Computed values

compound, space group, system, method, cathodic limit vs. Al [V], gravimetric aluminum storage capacity in the initial reduction step [mAh/g]
Ba1 Ge1 O9 Si3, "P-6c2, no. 188", metal: Al, r2SCAN, 1.43, 245